{"compound": "bare CoSi₂(111) with the surface stacking sequence Si/Co/Si", "system": "reaction aniline → C6H6N* + H* (by C-H scission), cell footprint 1.10 nm²", "method": "optB88-vdW//r2SCAN+rVV10", "remark": "r2SCAN+rVV10 missed its lab check on barriers", "activation barrier (from the adsorbed state) [eV]": 1.06, "transition-state energy (relative to the separated reactants) [eV]": -0.01}
{"compound": "clean (0001) facet of Ru", "system": "reaction [C2H5O]* + RuCp2 → C5H5* + [C2H5O]Ru(C5H5) (RuCp2 = bis(cyclopentadienyl)ruthenium) at a full inhibitor layer of ethanol (bound by EtOH → C2H5O* + ½ H2; 5.7 per nm²), cell footprint 1.57 nm²", "method": "optB88-vdW//r2SCAN+rVV10", "remark": "not checked against measurements; a lower path may exist; from a constrained structure, not a true saddle", "activation barrier (from the adsorbed state) [eV]": 3.60}
{"compound": "TiN (100), bare", "system": "reaction MoCl5 → MoCl4* + Cl* at a full inhibitor layer of isopropanol (bound by iPrOH → C3H7O* + ½ H2; 5.0 per nm²), cell footprint 1.78 nm²", "method": "r2SCAN+rVV10", "remark": "not checked against measurements; from a constrained structure, not a true saddle; the adsorbed precursor is ionized, so this holds only at about one per cell", "activation barrier (from the adsorbed state) [eV]": 0.17}
{"compound": "amorphous HfO₂ surface with an OH density of 6.7 nm⁻²", "system": "reaction OctSH → C8H17S* + H* (by S-H scission; OctSH = 1-octanethiol), cell footprint 2.39 nm²", "method": "HSE06-D3(BJ)//r2SCAN+rVV10", "remark": "r2SCAN+rVV10 missed its lab check on barriers; one patch of a glass that a learned potential made", "activation barrier (from the adsorbed state) [eV]": 0.39, "transition-state energy (relative to the separated reactants) [eV]": -1.37}
{"compound": "amorphous Al₂O₃ surface with an OH density of 7.2 nm⁻²", "system": "reaction O-H* + SiHCl3 → O-SiCl3* + H2, cell footprint 1.11 nm²", "method": "ωB97M-V//r2SCAN+rVV10", "remark": "r2SCAN+rVV10 missed its lab check on barriers; a higher saddle may lie on the way; includes a surface proton's move; one patch of a glass that a learned potential made; other bonds change too; the slab has a lower form", "activation barrier (from the adsorbed state) [eV]": 0.89}
{"compound": "clean (0001) facet of Co", "system": "reaction Ru(PhEt)(Et-chd) → Ru(PhEt)* + Et-chd* (Ru(PhEt)(Et-chd) = (1-ethyl-1,4-cyclohexadiene)(ethylbenzene)ruthenium), cell footprint 1.47 nm²", "method": "r2SCAN+rVV10", "remark": "this method missed its lab check on barriers; from a constrained structure, not a true saddle; the adsorbed molecule has a nearly broken bond", "activation barrier (from the adsorbed state) [eV]": 0.95}
{"compound": "clean (111) facet of Cu", "system": "reaction Cu(dmap)2 → C10H23CuN2O2* + H* (by C-H scission; Cu(dmap)2 = bis(1-dimethylamino-2-propoxo)copper), cell footprint 1.48 nm²", "method": "rev-vdW-DF2//r2SCAN+rVV10", "remark": "r2SCAN+rVV10 missed its lab check on barriers; a lower, reacted state exists", "activation barrier (from the adsorbed state) [eV]": 0.96}
{"compound": "clean (110) facet of W", "system": "reaction Hf(NMe2)4 → C8H23HfN4* + H* (by C-H scission; Hf(NMe2)4 = tetrakis(dimethylamido)hafnium) at a full inhibitor layer of pentanenitrile (bound by BuCN → C5H8N* + ½ H2; 2.7 per nm²), less one molecule per cell,, cell footprint 1.48 nm²", "method": "optB88-vdW//r2SCAN+rVV10", "remark": "not checked against measurements; an unconfirmed saddle; its electronic state is in doubt", "activation barrier (from the adsorbed state) [eV]": 0.66}